Calculated properties

1. pristine (100) surface of TiN, reaction Ru(PhEt)(Et-chd) → Ru(PhEt)* + Et-chd* (Ru(PhEt)(Et-chd) = (1-ethyl-1,4-cyclohexadiene)(ethylbenzene)ruthenium) at a full inhibitor layer of acetic acid (bound by AcOH → C2H3O2* + ½ H2; 5.6 per nm²), less one molecule per cell,, 1.78 nm² cell: optB88-vdW//r2SCAN+rVV10 (remark: not checked against measurements; a spectator ligand has slipped on or left its metal; from a constrained structure, not a true saddle) ΔE‡ relative to the separated reactants 1.80 eV, E_a from the adsorbed state 3.13 eV, shift of the transition-state energy by the inhibitor, inhibited less uninhibited surface, each at its best site 1.82 eV
2. amorphous SiO2 with 4.1 OH per nm², reaction O-H* + RuCpEt(CO)2 → O-Ru(C5H5)(CO)2* + C2H6 (RuCpEt(CO)2 = dicarbonyl(cyclopentadienyl)(ethyl)ruthenium) at a full inhibitor layer of (dimethylamino)trimethylsilane (bound by SiMe3(NMe2) + H* → SiC3H9* + C2H7N; 2.8 per nm²), less one molecule per cell,, 1.45 nm² cell: optB88-vdW//r2SCAN+rVV10 (remark: not checked against measurements; a spectator ligand has slipped on or left its metal; one patch of a glass that a learned potential made; the slab has a lower form) ΔE‡ relative to the separated reactants 1.76 eV, E_a from the adsorbed state 2.71 eV, shift of the transition-state energy by the inhibitor, inhibited less uninhibited surface, each at its best site 1.92 eV
3. bare ruthenium(0001), reaction Ru(tmm)(CO)3 → C7H5O3Ru* + H* (by C-H scission; Ru(tmm)(CO)3 = tricarbonyl(trimethylenemethane)ruthenium) at a full inhibitor layer of butylphosphonic acid (bound by BuPO3H2 → PC4H10O3* + ½ H2; 5.7 per nm²), less one molecule per cell,, 1.57 nm² cell: r2SCAN+rVV10 (remark: not checked against measurements; the reference layer relaxed to a lower form; the top may be a constrained point on the way into the layer) ΔE‡ relative to the separated reactants 1.56 eV, shift of the transition-state energy by the inhibitor, inhibited less uninhibited surface, each at its best site 5.19 eV
4. a-HfO2 slab with 6.7 surface OH per nm², reaction O-H* + Hf(MeCp)2Me(OMe) → O-Hf(MeCp)2(OMe)* + CH4 (Hf(MeCp)2Me(OMe) = methoxo(methyl)bis(methylcyclopentadienyl)hafnium) at a full inhibitor layer of butylphosphonic acid (bound by BuPO3H2 + OH* → PC4H10O3* + H2O; 3.3 per nm²), 1.19 nm² cell: HSE06-D3(BJ)//r2SCAN+rVV10 (remark: not checked against measurements; a spectator ligand has slipped on or left its metal; an unconfirmed saddle; one patch of a glass that a learned potential made) ΔE‡ relative to the separated reactants 1.74 eV, E_a from the adsorbed state 2.66 eV, shift of the transition-state energy by the inhibitor, inhibited less uninhibited surface, each at its best site 2.40 eV
5. amorphous Si3N4 with 4.3 NH2 and 4.3 NH per nm², reaction N-H* + Ru(cymene)(chd) → N-Ru(cymene)(chd·H)* (Ru(cymene)(chd) = (1,3-cyclohexadiene)(p-cymene)ruthenium) at a full inhibitor layer of acetic acid (bound by AcOH + NH2* → C2H3O2* + NH3; 4.3 per nm²), 1.16 nm² cell: HSE06-D3(BJ)//r2SCAN+rVV10 (remark: not checked against measurements; a spectator ligand has slipped on or left its metal; its edge-sharing tetrahedra may be unusually reactive; one patch of a glass that a learned potential made; the slab has a lower form) ΔE‡ relative to the separated reactants 2.23 eV, E_a from the adsorbed state 3.22 eV, shift of the transition-state energy by the inhibitor, inhibited less uninhibited surface, each at its best site 1.59 eV, final-state energy with products adsorbed, relative to reactants at infinite separation 1.22 eV
6. bare W(110), reaction Mo(NtBu)2(NMe2)2 → Mo(NtBu)(NMe2)2* + NtBu* (Mo(NtBu)2(NMe2)2 = bis(tert-butylimido)bis(dimethylamido)molybdenum) at a full inhibitor layer of trimethoxy(propyl)silane (bound by Si(nPr)(OMe)3 → SiC5H13O2* + CH2O* + ½ H2; 2.0 per nm²), 1.48 nm² cell: optB88-vdW//r2SCAN+rVV10 (remark: not checked against measurements; from a constrained structure, not a true saddle; its electronic state is in doubt) ΔE‡ relative to the separated reactants 7.24 eV, E_a from the adsorbed state 8.41 eV, shift of the transition-state energy by the inhibitor, inhibited less uninhibited surface, each at its best site 11.74 eV
7. borophosphosilicate glass with three B and two P to 14 Si (modelled as Si28B6P4O75), reaction B-O + HCl → B-Cl + H-O of one molecule with one B-O bond, at one 1.38 Å bond picked as typical, with the attacked B bonded to 3 O, and the leaving O to 1 B and 1 P at an angle of 142° to the bond: r2SCAN+rVV10 (remark: barely checked against measurements; the glass is a bond-switching model; probably about 0.2 eV too low, to judge by coupled cluster on molecules) energy of the transition state with respect to the separated reactants (free molecule and glass) 1.41 eV, reaction barrier measured from the molecule's most stable state beside the bond 1.61 eV
8. hydroxylated monoclinic ZrO2(-111), with 4.5 bridging OH per nm², reaction O-[C4H12NSi]* + MoO2Cl2 → O-MoOCl2(O[C4H12NSi])* at a full inhibitor layer of bis(dimethylamino)dimethylsilane (bound by SiMe2(NMe2)2 + H* → SiC4H12N* + C2H7N; 2.3 per nm²), less one molecule per cell,, 1.33 nm² cell: r2SCAN+rVV10 (remark: not checked against measurements) ΔE‡ relative to the separated reactants 0.41 eV, E_a from the adsorbed state 3.23 eV
9. amorphous Al2O3 with 7.2 OH per nm², reaction Mo(CO)6 → Mo(CO)5* + CO at a full inhibitor layer of acetic acid (bound by AcOH + OH* → C2H3O2* + H2O; 5.4 per nm²), 1.11 nm² cell: ωB97M-V//r2SCAN+rVV10 (remark: not checked against measurements; a surface atom is drawn up, over an unknown barrier; an unconfirmed saddle; one patch of a glass that a learned potential made; the reference layer relaxed to a lower form; the slab has a lower form) ΔE‡ relative to the separated reactants 1.97 eV, E_a from the adsorbed state 2.61 eV
10. a-TiO2 slab with 4.1 surface OH per nm², reaction O-H* + Hf(NMe2)4 → O-Hf(NMe2)3* + HNMe2 (Hf(NMe2)4 = tetrakis(dimethylamido)hafnium) at a full inhibitor layer of pyridine (bound by pyridine + H* → C5H6N*; 1.4 per nm²), 1.46 nm² cell: rev-vdW-DF2//r2SCAN+rVV10 (remark: not checked against measurements; from a constrained structure, not a true saddle; one patch of a glass that a learned potential made; the reference layer relaxed to a lower form) ΔE‡ relative to the separated reactants -0.85 eV, E_a from the adsorbed state 0.60 eV, shift of the transition-state energy by the inhibitor, inhibited less uninhibited surface, each at its best site 0.92 eV
11. non-crystalline Si4O5N2, reaction Si-O + HF → Si-F + H-O of one molecule with one Si-O bond, lowest found in a search over such bonds: rev-vdW-DF2 on r2SCAN+rVV10 geometries (remark: barely checked against measurements; a learned potential made the glass; probably about 0.2 eV too low, to judge by coupled cluster on molecules) energy of the transition state with respect to the separated reactants (free molecule and glass) 0.13 eV
12. Cu2O(100) with 5.6 bridging OH/nm² (model of native copper oxide), reaction [C4H9O3P]H* + MoCl5 → [C4H9O3P]MoCl4* + HCl at a full inhibitor layer of butylphosphonic acid (bound by BuPO3H2 + OH* → PC4H10O3* + H2O; 5.6 per nm²), 1.43 nm² cell: HSE06-D3(BJ)//r2SCAN+rVV10 (remark: not checked against measurements; from a constrained structure, not a true saddle) ΔE‡ relative to the separated reactants 4.36 eV
13. bare molybdenum(110), reaction Mo(PhEt)2 → C16H19Mo* + H* (by C-H scission; Mo(PhEt)2 = bis(ethylbenzene)molybdenum) at a full inhibitor layer of butanal (bound by butanal → C4H7O* + ½ H2; 5.9 per nm²), less one molecule per cell,, 1.54 nm² cell: r2SCAN+rVV10 (remark: not checked against measurements) ΔE‡ relative to the separated reactants 1.26 eV, E_a from the adsorbed state 1.95 eV, shift of the transition-state energy by the inhibitor, inhibited less uninhibited surface, each at its best site 4.79 eV, final-state energy with products adsorbed, relative to reactants at infinite separation 0.23 eV